Compound & System & Method & Remark & Electronic energy of the singlet relative to the triplet [eV] \\
\hline
gaseous Re(OH)3 & name: trihydroxorhenium & PBE0-D3(BJ)//ωB97X-D3(BJ) & the singlet is spin-contaminated, so the true gap is probably about twice this & 0.39 \\
gaseous Ru(NH2)2 & name: diamidoruthenium & PBE0-D3(BJ)//ωB97X-D3(BJ) & the singlet is spin-contaminated, so the true gap is probably about twice this; a ground state's spin is unsure & 0.26 \\
gaseous TiCl2I⁻ & triplet, anion of: dichloroiodotitanium & B2GP-PLYP-D3(BJ)//ωB97X-D3(BJ) & the singlet is spin-contaminated, so the true gap is probably about twice this & 0.33 \\
gaseous MoCl3I & name: trichloroiodomolybdenum & r²SCAN-D4//ωB97X-D3(BJ) & the singlet is spin-contaminated, so the true gap is probably about twice this & 0.40 \\
gaseous Ti(OMe)⁺ & triplet, cation of: methoxotitanium & PBE0-D3(BJ)//ωB97X-D3(BJ) & the singlet is spin-contaminated, so the true gap is probably about twice this & 0.42 \\
gaseous NbCl2⁻ & triplet, anion of: niobium dichloride & ωB97M-V//ωB97X-D3(BJ) & the singlet is spin-contaminated, so the true gap is probably about twice this; a ground state's spin is unsure & 0.37 \\
gaseous SiI⁻ & triplet, anion of: iodosilylidyne radical & ωB97M-V//ωB97X-D3(BJ) & the singlet is spin-contaminated, so the true gap is probably about twice this & 0.29 \\
gaseous RuO2I⁺ & triplet, cation of: iododioxoruthenium & ωB97M-V//ωB97X-D3(BJ) & the singlet is spin-contaminated, so the true gap is probably about twice this; a ground state's spin is unsure & 0.01 \\
gaseous Nb(OEt)2⁺ & triplet, cation of: diethoxoniobium & r²SCAN-D4//ωB97X-D3(BJ) & the singlet is spin-contaminated, so the true gap is probably about twice this & 0.47 \\
gaseous RuBr3⁺ & triplet, cation of: ruthenium tribromide & r²SCAN-D4//ωB97X-D3(BJ) & the singlet is spin-contaminated, so the true gap is probably about twice this; a ground state's spin is unsure & 0.31 \\
gaseous CH2 & name: methylene & PBE0-D3(BJ)//ωB97X-D3(BJ) & the singlet is spin-contaminated, so the true gap may differ much & 0.36 \\
gaseous Mo(NtBu)F2 & name: (tert-butylimido)difluoromolybdenum & PBE0-D3(BJ)//ωB97X-D3(BJ) & the singlet is spin-contaminated, so the true gap may differ much & 0.23 \\
gaseous TiHCl & name: chlorohydridotitanium & r²SCAN-D4//ωB97X-D3(BJ) & the singlet is spin-contaminated, so the true gap is probably about twice this & 0.44 \\
gaseous Rh(PMe3)⁺ & triplet, cation of: (trimethylphosphine)rhodium & ωB97M-V//ωB97X-D3(BJ) & the singlet is spin-contaminated, so the true gap may differ much & 0.16 \\
gaseous Fe(CO)3(SMe2) & name: tricarbonyl(dimethyl sulfide)iron & ωB97M-V//ωB97X-D3(BJ) & a ground state's spin is unsure & 0.40 \\
gaseous VCl3(NHMe)⁻ & triplet, anion of: trichloro(methylamido)vanadium & PBE0-D3(BJ)//ωB97X-D3(BJ) & the singlet is spin-contaminated, so the true gap is probably about twice this & 0.52 \\
gaseous Mo(NtBu)Me⁺ & triplet, cation of: (tert-butylimido)(methyl)molybdenum & B2GP-PLYP-D3(BJ)//ωB97X-D3(BJ) & the singlet is spin-contaminated, so the true gap is probably about twice this; spin-contaminated & 0.07 \\
gaseous PdO2 & name: palladium dioxide & r²SCAN-D4//ωB97X-D3(BJ) & the singlet is spin-contaminated, so the true gap may differ much; a ground state's spin is unsure & 0.05 \\
gaseous NbCl2⁺ & triplet, cation of: niobium dichloride & PBE0-D3(BJ)//ωB97X-D3(BJ) & the singlet is spin-contaminated, so the true gap is probably about twice this & 0.33 \\
gaseous WO(OMe)⁻ & triplet, anion of: methoxooxotungsten & r²SCAN-D4//ωB97X-D3(BJ) & the singlet is spin-contaminated, so the true gap is probably about twice this; a ground state's spin is unsure & -0.06 \\
gaseous BH(CO) & name: carbonylhydridoboron & B2GP-PLYP-D3(BJ)//ωB97X-D3(BJ) & the singlet is spin-contaminated, so the true gap is probably about twice this & 0.24 \\
gaseous WH2Cl⁺ & triplet, cation of: chlorodihydridotungsten & B2GP-PLYP-D3(BJ)//ωB97X-D3(BJ) & the singlet is spin-contaminated, so the true gap is probably about twice this & 0.32 \\
gaseous Rh(MeCp)2⁻ & triplet, anion of: bis(methylcyclopentadienyl)rhodium & B2GP-PLYP-D3(BJ)//ωB97X-D3(BJ) & a ground state's spin is unsure & -0.25 \\
gaseous W(OH)2 & name: dihydroxotungsten & PBE0-D3(BJ)//ωB97X-D3(BJ) & the singlet is spin-contaminated, so the true gap is probably about twice this; a ground state's spin is unsure & 0.25 \\